formula & symmetry & system & functional & remark & result \\
\hline
gas-phase dissociative electron attachment e⁻ + Si(NH2)(NMe2) → Si(NMe2)⁻ + NH2 & - & - & r2SCAN-D4//ωB97X-D3(BJ) & not checked against measurements; a ground state's spin is unsure & 0 K thermochemical limit for the reaction 3.68 eV \\
fluorine interstitial (F_i) in low-density amorphous InGaZnO$_4$, density 5.53 g/cc & - & fluoride site in the -1 state, F–cation distances 2.02 Å (Zn) and 2.31 Å (In), E$_F$ at the CB edge, ref. ½F$_2$ & r2SCAN meta-GGA & a learned potential made the glass; not checked against measurements; one site in one model & formation energy of the defect in the -1 charge state -3.83 eV \\
gaseous C2HF3⁺ & - & doublet, cation of: trifluoroethylene & ωB97X-D3(BJ) & - & energy of zero-point vibrations 0.820 eV; lowest harmonic vibrational wavenumber 234 1/cm; highest harmonic frequency 3214 1/cm \\
Ti-doped tetragonal HfO$_2$ (P42/nmc) with 3.12% of the cation sites substituted & - & no applied stress, one SQS realization with cell contents Hf$_{31}$TiO$_{64}$ & HSE06 hybrid DFT & not checked against measurements & mean optical dielectric constant 4.49 \\
Si–N bond-breaking reaction of Si(OH)$_3$-NHSiH$_3$ (a cluster representing silicon nitride) with HF and acetic acid in water & - & 3 more waters included explicitly, 1 mol dm⁻³ etchant with its components already associated, proceeds associatively & LC-ωPBE-D3(BJ)/SMD//B3LYP-D4 & this method missed its lab check & ΔG(separated reactants → reactant complex) at 25 °C 25.3 kJ mol⁻¹; free energy of the Si–F bond-forming transition state TS1 relative to the isolated reactants at 25 °C 36.3 kJ mol⁻¹; free energy ΔG of the reaction intermediate referenced to infinitely separated reactants (adduct, 25 °C) -10.1 kJ mol⁻¹; G(TS2) − G(separated reactants) for the Si–N bond-breaking step at 25 °C 5.0 kJ mol⁻¹; Gibbs free energy of the product complex relative to the separated reactants at 25 °C -36.6 kJ mol⁻¹ \\
a-WO$_3$ surface (4.1 OH nm⁻²) representing the native oxide of tungsten & - & reaction O-H* + HfCp2Me2 → O-Hf(C5H5)2Me* + CH4 (HfCp2Me2 = bis(cyclopentadienyl)dimethylhafnium), supercell area 1.46 nm², p$_{gas}$ = 10 Pa & transition-state theory on optB88-vdW//r2SCAN+rVV10 & r2SCAN+rVV10 missed its lab check on sticking probabilities; a lower path may exist; one patch of a glass that a learned potential made & activation energy for reaction out of the adsorbed state from the Arrhenius equation at 250 °C 0.10 eV; log10 of the first-order rate constant for reaction of the adsorbed species, in s⁻¹, at 250 °C 10.9; log10 of the reverse rate constant in s⁻¹ at 250 °C -11.7; log10 of the fraction of impinging molecules that react at 250 °C 0.0 \\
TaSi2 & P6222 & neutral Ta vacancy, removed Ta referred to the pure element & r2SCAN meta-GGA & not checked against measurements & E$_f$ 3.37 eV \\
Cl substituting for Ni at the coincidence interface of Si-terminated NiSi2(111) with Ti-terminated TiN(111) & - & solute coverage 1 atom per 0.88 nm², 7:12 coincidence cell, 10.9° rotation, TiN strained -2.8% and -2.8% & RPBE & the same calculation in r2SCAN missed its lab check; an idealized interface, with no sites tried inside the TiN; the conductor would break within itself first & Rice-Wang change in work of separation per solute atom, solute on the NiSi$_2$ fracture surface (negative if embrittling) -2.23 eV \\
hcp Ti(0001) / L12 Al3Sc(111) junction & - & listed bottom to top, 4:1 surface-cell match, strain ≤ 0.8%, close-packed rows parallel & r2SCAN meta-GGA & an idealized interface & interlayer spacing between the lower Ti and the upper Al$_3$Sc 2.36 Å; interfacial Ti-Al bond length (shortest), lower Ti and upper Al$_3$Sc 2.80 Å; interfacial Ti-Sc bond length (shortest), lower Ti and upper Al$_3$Sc 3.01 Å \\
Ag_Se in free-standing monolayer 2H-WSe$_2$ & - & - & r2SCAN+rVV10 + spin-orbit coupling & such values missed their lab check & charge-state transition level (1+/0) referenced to the VBM 0.32 eV; charge-state transition level (1+/0) under the CBM 1.09 eV; (+1/0) transition level referenced to vacuum -4.77 eV; charge-state transition level (0/1-) referenced to the VBM 1.29 eV; charge-state transition level (0/1-) under the CBM 0.12 eV; (0/-1) transition level referenced to vacuum -3.80 eV \\
diamond cubic Si & Fd-3m & O–Pt complex (O$_{\mathrm{i}}$–Pt$_{\mathrm{Si}}$), charge +1, spin 1/2, about Cs symmetry, nucleus: Si with 3 Si at 2.36 to 2.39 Å and 1 Pt at 2.37 Å, 2.37 Å from the atom with the most spin, mean of 2 alike & r2SCAN on HSE06 geometries & probably depends on the cell's size & Voronoi spin population of the atom 0.068 electrons \\
Si$_2$ON$_2$ & Cmc2$_1$ & C substitutional on N & r2SCAN with HSE06 band edges & this method missed its lab check & lowest stable charge state q -1 e \\
HI adsorbed on Rh(111) already carrying 6.0 I adatoms per square nanometre & - & surface cell area 1.01 nm² & rev-vdW-DF2 & - & closest I(ads)–Rh(surf) contact 2.69 Å; d(I–H) in the adsorbate 1.72 Å \\
4H-SiC & P63mc & O on C's site next to a vacancy of C, 4H polytype, charge 0, on the C site with 4 Si at 1.89 Å and the C site with 4 Si at 1.88 to 1.90 Å, atom: Si with 2 C at 2.16 to 2.17 Å and 3 Si at 2.30 to 2.42 Å, 1.0 Å from the defect & HSE06 ΔSCF on r2SCAN geometries & such values missed their lab check; the frozen core may make Si's shifts 10 to 20% too large & Si 2p core-level shift relative to the same site in the perfect crystal -1.03 eV; Si 2p core-level binding energy shift relative to the average over Si sites in the perfect crystal -1.01 eV \\
Pca2₁ ZrO$_2$ with 3.12% Si on the cation sites & - & no applied stress, one SQS realization with cell contents Zr$_{31}$SiO$_{64}$ & r2SCAN+rVV10 & - & V/N$_{cation}$ 33.81 Å^3; mean polar off-site displacement of the anion sublattice from fluorite 0.256 Å \\
zirconium-doped wurtzite AlN (6.25% of the cation sites) with 2.08% compensating cation vacancies & - & stress-free, Al$_{44}$Zr$_3$N$_{48}$ SQS supercell, one configuration, monodomain & r2SCAN+rVV10 & not checked against measurements & e$_{33}$ 2.09 C/m2; e$_{31}$ -0.62 C/m2; e$_{15}$ -0.28 C/m2; effective e$_{31}$ of a clamped film -1.35 C/m2 \\
Ru(cymene)(chd) adsorbed on Ru(0001) & - & chd: 1,3-cyclohexadiene, cymene: p-cymene & RPBE//rev-vdW-DF2 & the same calculation in rev-vdW-DF2 missed its lab check & E$_{ads}$ (negative if bound) 1.03 eV; formation energy w.r.t. Ru(s) + CH$_4$(g) + H$_2$(g) 19.37 eV \\
perovskite-phase CaTiO$_3$ with Hf occupying 5 of the Ti sites in 8 formula units & - & one SQS realization, zero-stress geometry, s.g. P1, a ≤ b ≤ c in pseudocubic notation & GGA-PBEsol & not checked against measurements; includes local shifts around the defects & average Ti polar off-centering along a 0.000 Å; site-averaged Ti polar displacement δ$_b$ 0.080 Å; average Ti polar off-centering along c 0.077 Å \\
MoOCl$_4$(ads) → MoCl$_4$(ads) + O(ads) on Mo(321) at an O precoverage of 10.8 nm⁻² & - & surface cell area 1.11 nm² & r2SCAN+rVV10//rev-vdW-DF2 & the same calculation in rev-vdW-DF2 missed its lab check on clean surfaces' barriers; the layer rearranges into a higher form than its reference, and a lower one may exist; it may split as it lands; the barrier may be far too high, as the top wasn't joined to the reactant; no saddle, as the path falls straight to the products & forward barrier on the proposed reaction coordinate, measured from the adsorbed reactant 0.57 eV \\
bare Cu(111) & - & ordered monolayer of the alkyne C8H6 (R-C≡CH → RCC* + ½ H2, R = phenyl), 3.64 molecules per nm², 1 per cell & r2SCAN+rVV10 on rev-vdW-DF2 geometries & not checked against measurements & ΔE$_{rxn}$ per molecule (vs uncoated surface + gas, negative if favourable) -1.33 eV; bare-surface work function Φ$_0$ 4.95 eV \\
β-Si3N4(0001) with 6.0 F and 6.0 NH per nm² & - & recoil ejection of SiF from the surface, kick 25° from the outward normal at a random open azimuth to the group SiF as a whole, which has 3 Si-N bonds to the surface and whose Si lies 1.28 Å below the highest atom, 1.50 nm² cell at 0 K & RPBE on r2SCAN geometries & not checked against measurements & unrelaxed binding energy of SiF (cost of removal as a neutral unit, all atoms fixed) 11.87 eV \\
wurtzite AlN with Ga on 8.33% of the cation sites and Y on 8.33% of the cation sites & - & stress-free, one quasi-random Al40Ga4Y4N48 cell & r2SCAN+rVV10 & - & ε$_{11}$^S (static, ⊥ c) 8.66; clamped static relative permittivity along the c axis 10.16 \\
lone iridium (Ir) atom on free-standing pristine monolayer h-BN, lattice stretched 6% in both in-plane directions & - & - & rev-vdW-DF2 on r2SCAN+rVV10 geometries & not checked against measurements & penetration barrier through the sheet from the landing site 2.30 eV \\
gas-phase EI fragmentation IrCl(CO)$_3$ + e⁻ → [Ir(CO)$_3$]⁺ + Cl + 2e⁻ & - & - & r2SCAN-D4//ωB97X-D3(BJ) & not checked against measurements & 0 K thermochemical limit for the reaction 11.87 eV \\